Calculated properties

Si–N bond rupture upon HF attack on the silicon nitride model compound Si(OH)3-NH2 in aqueous media, etchant 1 mol dm⁻³, 1 additional explicit solvent water, associative mechanism by r2SCAN-D4/SMD//B3LYP-D4 (remark: this method missed its lab check; another of the molecules may react from a side branch more easily; ωB97M-V's Si-N barriers are far below those from measured etch rates) → free energy of activation ΔG_act (25 °C, max. rise from reactants or any prior minimum) 22.5 kJ/mol, log10 of the Eyring rate constant per bond (s⁻¹) at 25 °C and 1 M etchant 8.8
reaction in which H2SO5 oxidizes the Si-Si bond of the silicon model cluster SiH2F-SiH3 in water, single-step oxidation, alternative to the lowest path found, 3 added explicit waters, 1 M preassembled etchant by r2SCAN-D4/SMD//B3LYP-D4 (remark: this method missed its lab check) → free energy of activation ΔG_act (25 °C, max. rise from reactants or any prior minimum) 50.4 kJ/mol
Si-Si bond cleavage in Si(SiH3)F2-SiH3 (a cluster model of silicon) by F⁻ in aqueous solution, 2 additional explicit water molecules, 1 M etchant, associative mechanism by DLPNO-CCSD(T)/CBS//B3LYP-D4 plus ωB97M-V/SMD solvation (remark: this method missed its lab check) → free energy of activation ΔG_act (25 °C, max. rise from reactants or any prior minimum) 62.6 kJ/mol, log10 of the Eyring rate constant per bond (s⁻¹) at 25 °C and 1 M etchant 1.8
the aqueous cleavage of the Si-N bond of SiF3-NHSiH3 (a cluster model of silicon nitride) by HF, 2 further explicit waters, etchant at 1 mol/L, associative path by PBE0-D3(BJ)/SMD//B3LYP-D4 (remark: this method missed its lab check; rough, as its top isn't a saddle; ωB97M-V's Si-N barriers are far below those from measured etch rates) → free energy of activation ΔG_act (25 °C, max. rise from reactants or any prior minimum) 41.8 kJ/mol, log10 of the Eyring rate constant per bond (s⁻¹) at 25 °C and 1 M etchant 5.5
the aqueous cleavage of the Ge-Ge bond of Ge(GeH3)2(OH)-GeH3 (a cluster model of germanium) by F⁻ with NH4⁺, 3 further explicit waters, etchant at 1 mol/L, its parts already together, an alternative to the lowest path found, associative path by PBE0-D3(BJ)/SMD//B3LYP-D4 (remark: this method missed its lab check; rough, as a constrained structure stands in for a saddle; ωB97M-V's barriers for Ge and SiGe are far above those from measured etch rates) → free energy of activation ΔG_act (25 °C, max. rise from reactants or any prior minimum) 127.1 kJ/mol
the aqueous cleavage of the Si-O bond of Si(OH)3-OB(OH)3⁻ (a cluster model of borosilicate glass) by H3PO4 with H3O⁺, 3 further explicit waters, etchant at 1 mol/L, its parts already together, an alternative to the lowest path found, associative path by r2SCAN-D4/SMD//B3LYP-D4 (remark: this method missed its lab check) → free energy of activation ΔG_act (25 °C, max. rise from reactants or any prior minimum) 58.6 kJ/mol
In–O bond cleavage in InF2(H2O)-OIn(OH)2(H2O) (a cluster model of In2O3) by H3PO4 in aqueous solution, extra explicit waters: 3, etchant: 1 M, path: new group binds to the metal first by PBE0-D3(BJ)/SMD//B3LYP-D4 (remark: this method missed its lab check; the metal has fewer neighbors than in many solids, so may react far more easily than its film; the metal may hold too few waters; ωB97M-V's barriers on metals are below measured ones; forms with a further bridge, which can be much lower, were left out) → Δ‡G at 25 °C (greatest increase from the reactants or any preceding local minimum, counting those off the path) 30.3 kJ/mol, log10 of the Eyring rate constant per bond (s⁻¹) at 25 °C and 1 M etchant 7.5
F⁻-induced Si–N bond scission in Si(OH)3-NHSi(NH2)3 (a cluster representing silicon nitride) in water, 3 additional explicit water molecules, 1 M etchant, associative mechanism by ωB97M-V/C-PCM//B3LYP-D4 (remark: this method missed its lab check; ωB97M-V's Si-N barriers are far below those from measured etch rates) → free energy of activation ΔG_act (25 °C, max. rise from reactants or any prior minimum) 70.1 kJ/mol, log10 of the Eyring rate constant per bond (s⁻¹) at 25 °C and 1 M etchant 0.5
neutral Si–Ge bond hydrolysis in Si(GeH3)(OH)2–GeH3 (SiGe cluster model) in water, competing direct path, no adduct formed, not the lowest path found, 2 extra explicit waters, pure water by r2SCAN-D4/SMD//B3LYP-D4 (remark: this method missed its lab check; ωB97M-V's barriers for Ge and SiGe are far above those from measured etch rates) → free energy of activation ΔG_act (25 °C, max. rise from reactants or any prior minimum) 79.0 kJ/mol
aqueous reaction Si(NHSiH3)2(NH2)-NHSiH3 + F⁻ + NH4⁺ (Si–N cleavage, silicon nitride cluster model), explicit solvation by 3 extra waters, 1 molar etchant in preassociated form, associative channel, distinct from the lowest channel identified by LC-ωPBE-D3(BJ)/SMD//B3LYP-D4 (remark: this method missed its lab check; ωB97M-V's Si-N barriers are far below those from measured etch rates) → free energy of activation ΔG_act (25 °C, max. rise from reactants or any prior minimum) 53.3 kJ/mol
the aqueous cleavage of the Ge-Si bond of GeH2(SiH3)-SiH3 (a cluster model of SiGe) by OH⁻, 4 further explicit waters, etchant at 1 mol/L, direct path with no adduct by ωB97M-V/C-PCM//B3LYP-D4 (remark: this method missed its lab check; ωB97M-V's barriers for Ge and SiGe are far above those from measured etch rates) → free energy of activation ΔG_act (25 °C, max. rise from reactants or any prior minimum) 120.6 kJ/mol, log10 of the Eyring rate constant per bond (s⁻¹) at 25 °C and 1 M etchant -8.3
H2O2-induced Ge–Si bond oxidation with F⁻ participation in aqueous medium for a cluster mimicking SiGe (GeH(OH)2-SiH3), alternative pathway (not the lowest found), stepwise oxidation, +3 explicit H2O, 1 M etchant preassociated by ωB97M-V/SMD//B3LYP-D4 (remark: this method missed its lab check; rough, as a constrained structure stands in for a saddle; ωB97M-V's barriers for Ge and SiGe are far above those from measured etch rates) → free energy of activation ΔG_act (25 °C, max. rise from reactants or any prior minimum) 77.0 kJ/mol